Calculated properties

According to PBEsol, Pd1 Rh5 Y6 in Cmmm (remark: without LO-TO splitting) has a highest Γ-point phonon frequency of 210 cm-1.
At the r2SCAN level, RhAg2F8 in C2/m (remark: doubtful: it relaxed to a cell whose proportions differ from the given one's by over 8%; without LO-TO splitting) shows a highest Γ-point phonon frequency of 602 cm-1.